Simulation summary

According to PBEsol, FeGaMnV (space group F-43m) has a lowest optical phonon at the zone centre (negative if imaginary) of 209.9 cm⁻¹.
At the MS1 level, Cl6MgV2 (space group C2/m) (remark: not the ground state) shows a calculated widest gap near the Fermi level of 2.602 eV and a calculated gap between filled and empty levels of 2.602 eV.
At the PBEsol level, P replacing Ge (site 1 of 8) in Ge8Si3Sn (space group P3m1) (1 out of 32) (remark: doubtful: the moment doesn't fit the electron count, so bands are partly filled on this k-mesh) shows a net spin moment of the cell of 0.587 μB and a largest spin moment on one atom of 0.032 μB.
At the HSE06 level, InZnZr4 (space group C2/m) (remark: doubtful: it includes the strain energy of another functional's geometry) shows a formation energy of -0.21 eV per atom.
According to PBEsol, CuNbTi (space group P4/nmm) has an elastic constant C33 of 246.5 GPa, an elastic constant C44 of 57.68 GPa, a Poisson's ratio (Hill average) of 0.331, a longitudinal speed of sound in a polycrystal of 5.536 km/s, a transverse speed of sound in a polycrystal of 2.784 km/s and an elastic Debye temperature of 376.3 K.
At the PBEsol level, the (001) surface of LuPtAl (space group Pnma) (11.5 Å film) shows a work function of 3.49 eV.
According to MS-PBEl, a (11-20)-oriented surface of CuF6Pb (space group R-3) (10.8 Å slab) has a largest spin moment on one atom of 0.789 μB.
According to r²SCAN-L, Ir replacing Ti in BaO3Ti (space group Amm2) (x_Ir = 25%) has a calculated widest gap near the Fermi level of 1.792 eV and a calculated gap between filled and empty levels of 0.000 eV. Experiment gives undoped BaO3Ti (tetragonal, P4mm) a band gap of 3.2 eV (approximate).
At the HSE06 level, a (1 0 0)-oriented surface of Rh3Sn4 (space group C2/m) (12.5 Å slab) (remark: doubtful: it includes the strain energy of another functional's geometry) shows a surface energy of 1.53 J/m².
At the LDA level, a neutral Ge-on-Si antisite defect in C3GeSi (space group Cm) (50-site supercell) shows a density of states within about 0.4 eV of the Fermi level of 0.091 states/eV per atom.
According to GW (G0W0@PBEsol), a (11-20)-oriented surface of RbSbTe2 (space group R3m) (6.7 Å slab) has a calculated smallest direct gap of 1.988 eV.
According to r2SCAN, a (1 1 0)-oriented surface of AlFeMnTi (space group F-43m) (8.2 Å slab) (remark: doubtful) has a work function of 4.56 eV.